Computed values

aqueous cleavage of the Si-O bond of SiH-O at a corner of the cage Si4O6, whose other corners bear H (a cluster model of hydrogen silsesquioxane) by HF2⁻, 3 extra explicit H2O, [etchant] = 1 M, associative pathway | ωB97M-V/SMD//B3LYP-D4 (remark: this method missed its lab check; no saddle was found, so a constrained structure stands in for it) | free energy of the Si–F bond-forming transition state TS1 relative to the isolated reactants at 25 °C: 32.5 kJ mol⁻¹
aqueous cleavage of the Si-O bond of Si(CH2Cl)(OH)2-OSiH3 (a cluster model of a low-k film or a silane's monolayer) by water, 3 additional explicit water molecules, pure water, associative mechanism | r2SCAN-D4/SMD//B3LYP-D4 (remark: this method missed its lab check; in ωB97M-V/SMD it lies below a neighboring minimum, so is no barrier from that side) | ΔG_TS1 vs. isolated reactants (Si–O bond making plus 2 H transfers, T = 25 °C): 70.3 kJ mol⁻¹ | Gibbs free energy change from the isolated reactants to the second transition state (hydrogen transfer) at 25 °C: 68.0 kJ mol⁻¹ | Gibbs energy ΔG of the Si–O bond-breaking transition state TS3 at 25 °C referenced to infinitely separated reactants: 74.3 kJ mol⁻¹
the aqueous cleavage of the Ti-O bond of Ti(OH)3-OTi(OH)3 (a cluster model of TiO2) by HF, 3 further explicit waters, etchant at 1 mol/L, a path on which the metal first binds the new group | ωB97M-V/SMD//B3LYP-D4 (remark: this method missed its lab check; in ωB97M-V/SMD it lies below a neighboring minimum, so is no barrier from that side; includes the metal's uptake of water; the metal may hold too few waters; forms with a further bridge, which can be much lower, were left out) | relative Gibbs energy of TS1 (Ti-F bond forming and H transfer, 25 °C, separated reactants taken as zero): 17.8 kJ mol⁻¹
SiH(SiH₃)₂-H + H₂O₂ reaction (aqueous Si-H oxidation, cluster model of Si), microsolvated by 3 additional H2O, c(etchant) = 1 mol/L, oxidation in multiple steps | LC-ωPBE-D3(BJ)/SMD//B3LYP-D4 (remark: this method missed its lab check; in ωB97M-V/SMD it lies below a neighboring minimum, so is no barrier from that side) | ΔG_TS1 vs. isolated reactants (Si–O bond making plus 2 H transfers, T = 25 °C): 111.3 kJ mol⁻¹
splitting of the germanium model compound GeH₂F-GeH₃ at the Ge-Ge bond by the HF₂⁻ anion in water, 3 extra explicit H2O, [etchant] = 1 M, associative pathway | ωB97M-V/C-PCM//B3LYP-D4 (remark: this method missed its lab check; no saddle was found, so a constrained structure stands in for it) | free energy of the Ge–F bond-forming transition state TS1 relative to the isolated reactants at 25 °C: 40.6 kJ mol⁻¹
aqueous oxidation of the Si-Sb bond of SiH2(OH)-SbH2 (a cluster model of antimony-doped silicon) by H2O2, microsolvated by 3 additional H2O, c(etchant) = 1 mol/L, oxidation in multiple steps | r2SCAN-D4/SMD//B3LYP-D4 (remark: this method missed its lab check; in ωB97M-V/SMD it lies below a neighboring minimum, so is no barrier from that side) | relative Gibbs energy of TS1 (Si-O bond forming and H transfer, 25 °C, separated reactants taken as zero): 58.3 kJ mol⁻¹
the aqueous cleavage of the Si-N bond of Si(OH)3-NHCH3 (a cluster model of SiCN) by water, 3 further explicit waters, in pure water, associative path | DLPNO-CCSD(T)/CBS//B3LYP-D4 plus ωB97M-V/SMD solvation (remark: this method missed its lab check; in ωB97M-V/SMD it lies below a neighboring minimum, so is no barrier from that side) | relative Gibbs energy of TS1 (Si-O bond forming and H transfer, 25 °C, separated reactants taken as zero): 57.2 kJ mol⁻¹ | Gibbs free energy change from the isolated reactants to the second transition state (involving 2 H transfers) at 25 °C: 54.3 kJ mol⁻¹
cleavage of the Si-O bond in the HSQ model cluster SiH₂(OSiH₃)-OSiH₃ by aqueous F⁻, 3 extra explicit H2O, [etchant] = 1 M, associative pathway | ωB97M-V/C-PCM//B3LYP-D4 (remark: this method missed its lab check; no saddle was found, so a constrained structure stands in for it) | free energy of the Si–F bond-forming transition state TS1 relative to the isolated reactants at 25 °C: 118.5 kJ mol⁻¹ | free energy of the second transition state (Si–O bond breaking) relative to the isolated reactants at 25 °C: 68.1 kJ mol⁻¹
the aqueous cleavage of the Si-H bond of Si(SiH3)(CH3)(OH)-H (a cluster model of silicon with carbon) by HF, 3 further explicit waters, etchant at 1 mol/L, associative path | LC-ωPBE-D3(BJ)/SMD//B3LYP-D4 (remark: this method missed its lab check; in ωB97M-V/SMD it lies below a neighboring minimum, so is no barrier from that side) | ΔG_TS1 vs. isolated reactants (Si–F bond making plus 2 H transfers, T = 25 °C): 67.7 kJ mol⁻¹
H₃PO₄-mediated splitting of the Hf–O bond in the HfF₃-OSi(OH)₃ cluster model of hafnium silicate in aqueous media, 3 additional explicit H₂O, etchant at 1 mol L⁻¹, path starting with binding of the new group at the metal center | ωB97M-V/C-PCM//B3LYP-D4 (remark: this method missed its lab check; no saddle was found, so a constrained structure stands in for it; includes the metal's uptake of water; the metal may hold too few waters; forms with a further bridge, which can be much lower, were left out) | free energy of the Hf–O bond-forming transition state TS1 relative to the isolated reactants at 25 °C: -42.2 kJ mol⁻¹ | TS4 Gibbs energy ΔG referenced to the separate reactants at 25 °C (Hf–O bond rupture): -53.5 kJ mol⁻¹
breaking of the Si–O bond in the SiO₂ model compound Si(OSiH₃)₂(OH)-OSiH₃ by ethanoic acid under aqueous conditions, 3 extra explicit H2O, [etchant] = 1 M, associative pathway | LC-ωPBE-D3(BJ)/SMD//B3LYP-D4 (remark: this method missed its lab check; in ωB97M-V/SMD it lies below a neighboring minimum, so is no barrier from that side) | ΔG_TS1 vs. isolated reactants (Si–O bond making plus 2 H transfers, T = 25 °C): 71.5 kJ mol⁻¹ | Gibbs free energy change from the isolated reactants to the second transition state (hydrogen transfer) at 25 °C: 68.8 kJ mol⁻¹
Ge-H cleavage reaction between the HF₂⁻ anion and SiGe in aqueous media (cluster model: GeH(SiH₃)F-H), 3 extra explicit H2O, [etchant] = 1 M, associative pathway | ωB97M-V/SMD//B3LYP-D4 (remark: this method missed its lab check; no saddle was found, so a constrained structure stands in for it) | free energy of the Ge–F bond-forming transition state TS1 relative to the isolated reactants at 25 °C: 28.0 kJ mol⁻¹
wet-etch step in which aqueous H₃O⁺ breaks the Si-F bond of SiH₂(SiH₃)-F (a model cluster for silicon previously etched with a halogen) by acid hydrolysis, 3 extra explicit H2O, [etchant] = 1 M, associative pathway | LC-ωPBE-D3(BJ)/SMD//B3LYP-D4 (remark: this method missed its lab check; no saddle was found, so a constrained structure stands in for it; probably too high, as the hydronium must stay beside the bond) | free energy of the Si–O bond-forming transition state TS1 relative to the isolated reactants at 25 °C: 56.8 kJ mol⁻¹
rupture of the Ge–H bond of the Ge model cluster Ge(GeH₃)₂F–H by HF(aq), 3 extra explicit H2O, [etchant] = 1 M, associative pathway | ωB97M-V/SMD//B3LYP-D4 (remark: this method missed its lab check; in ωB97M-V/SMD it lies below a neighboring minimum, so is no barrier from that side) | ΔG_TS1 vs. isolated reactants (Ge–F bond making plus 2 H transfers, T = 25 °C): 44.0 kJ mol⁻¹
the aqueous oxidation of the Ge-Si bond of GeF3-SiH3 (a cluster model of SiGe) by H2O2, 3 further explicit waters, etchant at 1 mol/L, multistep oxidation | ωB97M-V/C-PCM//B3LYP-D4 (remark: this method missed its lab check; no saddle was found, so a constrained structure stands in for it) | Gibbs energy of the first transition state relative to the separated reactants (Si-O forms, Ge-Si breaks and 2 H transfers, 25 °C): 25.1 kJ/mol
Ge–H bond rupture in aqueous medium with F⁻ as the etching species (SiGe represented by the cluster Ge(SiH₃)F₂–H), 3 extra explicit H2O, [etchant] = 1 M, associative pathway | ωB97M-V/SMD//B3LYP-D4 (remark: this method missed its lab check; no saddle was found, so a constrained structure stands in for it; in ωB97M-V/SMD it lies below a neighboring minimum, so is no barrier from that side) | free energy of the Ge–F bond-forming transition state TS1 relative to the isolated reactants at 25 °C: 30.0 kJ mol⁻¹
the aqueous cleavage of the Ge-O bond of Ge(OH)3-OGeH3 (a cluster model of GeO2) by water, 3 further explicit waters, in pure water, associative path | PBE0-D3(BJ)/SMD//B3LYP-D4 (remark: this method missed its lab check; in ωB97M-V/SMD it lies below a neighboring minimum, so is no barrier from that side) | free energy of the Ge–O bond-forming transition state TS1 relative to the isolated reactants at 25 °C: 36.2 kJ mol⁻¹ | Gibbs free energy change from the isolated reactants to the second transition state (involving 2 H transfers) at 25 °C: 58.6 kJ mol⁻¹ | Gibbs free energy change at 25 °C from the isolated reactants to the third transition state (transfer of hydrogen): 56.5 kJ mol⁻¹
the aqueous cleavage of the Ge-O bond of GeF3-OSiH3 (a cluster model of SiGe's oxide) by water, 3 further explicit waters, in pure water, associative path | r2SCAN-D4/SMD//B3LYP-D4 (remark: this method missed its lab check; no saddle was found, so a constrained structure stands in for it) | free energy of the Ge–O bond-forming transition state TS1 relative to the isolated reactants at 25 °C: 22.7 kJ mol⁻¹
Si–O bond cleavage in SiF₃-OSiF₃ (a cluster model of SiO₂) by HF₂⁻ in aqueous solution, 3 extra explicit H2O, [etchant] = 1 M, associative pathway | ωB97M-V/C-PCM//B3LYP-D4 (remark: this method missed its lab check; no saddle was found, so a constrained structure stands in for it) | relative Gibbs energy of TS1 (Si-O bond forming and H transfer, 25 °C, separated reactants taken as zero): 59.3 kJ mol⁻¹
Si–Cl bond cleavage by F⁻ in Si(SiH₃)₃–Cl (a cluster model of halogen-etched silicon) in aqueous solution, 6 extra explicit H2O, [etchant] = 1 M, associative pathway | PBE0-D3(BJ)/SMD//B3LYP-D4 (remark: this method missed its lab check; no saddle was found, so a constrained structure stands in for it) | free energy of the Si–F bond-forming transition state TS1 relative to the isolated reactants at 25 °C: 28.5 kJ mol⁻¹ | free energy of the second transition state (Si–Cl bond breaking) relative to the isolated reactants at 25 °C: 35.4 kJ mol⁻¹
the aqueous cleavage of the Si-F bond of Si(SiH3)3-F (a cluster model of silicon after a halogen's etch) by OH⁻, 2 further explicit waters, etchant at 1 mol/L, associative path | DLPNO-CCSD(T)/CBS//B3LYP-D4 plus ωB97M-V/SMD solvation (remark: this method missed its lab check; no saddle was found, so a constrained structure stands in for it; in ωB97M-V/SMD it lies below a neighboring minimum, so is no barrier from that side) | relative Gibbs energy of TS1 (Si-O bond forming and H transfer, 25 °C, separated reactants taken as zero): 36.7 kJ mol⁻¹
the aqueous oxidation of the Si-Ge bond of SiF3-GeH3 (a cluster model of SiGe) by HO2⁻, 3 further explicit waters, etchant at 1 mol/L, multistep oxidation | LC-ωPBE-D3(BJ)/SMD//B3LYP-D4 (remark: this method missed its lab check; no saddle was found, so a constrained structure stands in for it) | free energy of the Si–O bond-forming transition state TS1 relative to the isolated reactants at 25 °C: 20.8 kJ mol⁻¹
aqueous Si(OSiH₃)F₂-OSiH₃ + H₃PO₄ + H₃O⁺ reaction (Si–O cleavage, SiO₂ cluster model), 1 M pre-complexed etchant, +3 explicit H2O, associative route | LC-ωPBE-D3(BJ)/SMD//B3LYP-D4 (remark: this method missed its lab check; in ωB97M-V/SMD it lies below a neighboring minimum, so is no barrier from that side) | free energy of the Si–O bond-forming transition state TS1 relative to the isolated reactants at 25 °C: 53.6 kJ mol⁻¹ | Gibbs free energy change from the isolated reactants to the second transition state (hydrogen transfer) at 25 °C: 38.0 kJ mol⁻¹
the aqueous cleavage of the Si-N bond of SiF3-NHSiH3 (a cluster model of silicon nitride) by water (helped by NH3), 3 further explicit waters, etchant at 1 mol/L, associative path | LC-ωPBE-D3(BJ)/SMD//B3LYP-D4 (remark: this method missed its lab check; no saddle was found, so a constrained structure stands in for it) | free energy of the Si–O bond-forming transition state TS1 relative to the isolated reactants at 25 °C: 28.6 kJ mol⁻¹